Computed values

According to r2SCAN meta-GGA, FeSe in P4/nmm has a highest magnetic moment on any atom of 3.07 μB, a Js of 0.00 T and a ferromagnetic stabilization energy relative to the lowest competing magnetic order of -336 meV per magnetic atom.